Crystal; Symmetry; System; Functional; Remark; Result
low-density amorphous InGaZnO4 (5.24 g/cm³); -; "O vacancy (charge +1; the missing O was bonded to 2 In and 1 Zn; nearest metals Zn at 1.9 Å, In at 2.3 Å, In at 2.5 Å, Ga at 3.1 Å and Ga at 3.8 Å)"; HSE06 hybrid DFT; "not checked against measurements; a learned potential made the glass"; excess energy over the mean of the next higher and next lower charge states (positive means never the ground state) 0.86 eV
glassy SiO2; -; reaction Si-O + HCl → Si-Cl + H-O of one molecule with one Si-O bond, at one Si–O–Si linkage of 143°, 1.63 Å breaking bond selected for a low-energy final state, target Si bonded to 4 O, leaving O to 2 Si; r²SCAN on r²SCAN+rVV10 geometries; "the same calculation in r2SCAN+rVV10 missed its lab check on reaction energies; a learned potential made the glass"; energy change on reaction, starting from the free gas and the gas-free glass (negative when favoured) -0.15 eV
rutile TiO2; P42/mnm; F on O's site, with the pure elements as reservoirs; r²SCAN with HSE06 band edges; not checked against measurements; "formation energy with the Fermi level at midgap -1.85 eV; lowest-formation-energy charge state at midgap 1 e"
potassium–selenium neutral-atom pair in isolation; -; lowest electronic state found, relative to the separated-atom limit; scalar-relativistic r²SCAN; not checked against measurements; "pair interaction energy at an interatomic distance of 1.8 Å 4.361 eV; pair interaction energy at an interatomic distance of 2 Å 0.875 eV; pair interaction energy at an interatomic distance of 2.2 Å -0.969 eV; pair interaction energy at an interatomic distance of 2.4 Å -1.880 eV"